CsRbTlInO4 [P2/m] / DFT-PBEsol / static dielectric constant κ: 14
BeS2 [Pa-3] / DFT-PBEsol / static dielectric constant κ: 19
CaAl2B2O7 [R32] / DFT-PBEsol / static dielectric constant κ: 5
RbBrF2 [R-3m], -2.25% equibiaxial strain in (0001), other strain components zero / DFT-r2SCAN / static dielectric constant κ: 5
Cu3AuI4 [P-43m] / DFT-PBEsol (remark: doubtful) / static dielectric constant κ: 10
Cs3RbTe2 [P-4m2], at 0.5 GPa / DFT (LDA) / static dielectric constant κ: 6
KAg3SnSe4 [P-43m] / r²SCAN+D3(BJ)-ATM / static dielectric constant κ: 9
SnZrSe4 [I-4] / DFT-PBEsol (remark: doubtful) / static dielectric constant κ: 13
SrCa2Te3 [P-3m1] / DFT-PBEsol / static dielectric constant κ: 12
MgCd2SeSTe [Cm] / DFT-PBEsol (remark: doubtful) / static dielectric constant κ: 10
ordered Mg0.4Hg0.4Zn0.2S [Cm] / DFT-PBEsol (remark: doubtful) / static dielectric constant κ: 11
KIrS2 [R3m] / DFT-r2SCAN / static dielectric constant κ: 9